r2SCAN+SOC run on AuAg2Pt3Ca3Sr3 (space group C2), under biaxial strain of +2.4% in the (100) plane finished: cell volume per atom = 27.1 Å3/atom